Formula; Space group; Case; Method; Remark; Result; observed
Ti3MoNi; Cmcm; -; r2SCAN, from the optical spectrum; -; plasma frequency of the Drude term 2.93 eV; -
Nb4Ru; R-3m; -; DFT (r2SCAN); -; "rms electron velocity at the Fermi level 6.51 10⁵ m/s; unscreened plasma frequency along a 6.02 eV; ωp,b 6.02 eV; ωp (E ∥ c) 5.46 eV"; -
Ga3O3(PO4); R3m; (11-20) face; r2SCAN+rVV10; -; surface energy σ 2.13 J/m2; -
La4Ga3Ge; Pmm2; -; DFT (r2SCAN); -; mean atomic volume 27.9 Å3/atom; -
zinc-blende BeSe; F-43m; -; evGW0; -; calculated band-gap energy 4.39 eV; band gap = 4.0 eV
ZnNiSi2O6; C2/c; -; r2SCAN+U, with HSE06's ε∞; -; highest zone-centre phonon wavenumber with the longitudinal-optical (LO) correction 1129 cm^-1; -
MnVSbO6; P21/c; temperature: 300; Boltzmann equation in r2SCAN+U; -; "average frequency-normalised phonon broadening at 300 K at the r2SCAN+U level 1.5 %; wave-like tunneling fraction of the lattice thermal conductivity at 300 K from the Boltzmann transport equation with r2SCAN+U 8.00 %"; -
Sc3Se2S2; C2/m; -; r2SCAN with the coupling to phonons; -; Sommerfeld coefficient γ (r2SCAN, SOC-corrected where applicable) 5.81 mJ/(mol K²); -
AgCoF6; P-1; temperature: 550; r2SCAN+U; -; "four-phonon scattering fraction for heat-carrying modes at 550 K from the Boltzmann transport equation with r2SCAN+U 26.3 %; thermal-conductivity-weighted median phonon mean free path Λ50 at 550 K (Boltzmann transport, r2SCAN with Hubbard U) 7.2 nm"; -
Na3MoN3; Cc; -; DFT (r2SCAN); without LO-TO splitting; top zone-centre optical mode 954 cm^-1; -
half-Heusler YPdSb; F-43m; -; r2SCAN+rVV10; -; mean atomic volume 23.4 Å3/atom; -
Sc2SiSe; Cmcm; -; r2SCAN+rVV10; -; "G 65 GPa; Young's modulus E 159 GPa"; -
Ni7Ge; Fm-3m; -; DFT (PBEsol); -; "density 9.41 g/cm3; energy above the lowest-energy combination of other phases 21 meV atom⁻¹; density of states at the Fermi level 1.38 per eV per atom"; -
TbCuAsH; P4/nmm; -; DFT (r2SCAN); -; "G 56 GPa; Young's modulus E 140 GPa"; -
SrRuO4; I41/a; gap: G0W0, wavelength: 248, period: 100, width: 30, height: 150; Meep, on r2SCAN with the gap of VASP's G0W0 from r2SCAN; -; "extinction ratio of the wire grid at 248 nm 25.6 dB; wire grid polarizer transmission (248 nm) 49 %"; -
Cu4HfSe4; P-43m; temperature: 300; derived from AMSET without the carriers' screening of phonons (r2SCAN's bands fitted to HSE06's, with spin-orbit coupling), and from the phonons' Boltzmann equation (r2SCAN); -; ZT_max (n-type, T = 600 K, κph scaled from 300 K) 0.921; -
NiO; Fm-3m; -; r2SCAN+rVV10; -; total magnetic moment per atom 0.00 μB per atom; -
Mg2TaN3; Cmc21; -; DFT (r2SCAN); -; "G 57 GPa; Young's modulus E 150 GPa"; -
Ag2HgGeTe3S; Cm; -; r2SCANh; -; mean atomic volume 29.7 Å3/atom; -
Pd8In2As(1 1 2) surface; P4/mmm; -; DFT (r2SCAN); -; surface energy σ 1.35 J/m2; -
Cs3Er5P6S24; Cc; -; HSEsol; -; E_f -1.23 eV per atom; -
Y6Pt2C; P21/c; -; hybrid DFT (HSE06); -; calculated band-gap energy 0.00 eV; -
ordered Hf0.5Zr0.5N; P4/mmm; -; DFT (r2SCAN); -; total magnetic moment per atom 0.00 μB per atom; -
Na3Y3(BO3)4; P63mc; -; hybrid DFT (HSE06); -; calculated band-gap energy 4.67 eV; -